Simulation summary

We ran DFT-PBEsol on Au₃Zn (R3̄m) and found that its stiffness matrix element C13 is 123.9 GPa, its stiffness matrix element C33 is 242.7 GPa, its stiffness matrix element C44 is 32.37 GPa, its Poisson's ratio from the Hill-averaged bulk and shear moduli is 0.407, its aggregate compressional wave velocity V_P is 3.497 km s⁻¹ and its polycrystalline transverse sound velocity is 1.383 km s⁻¹.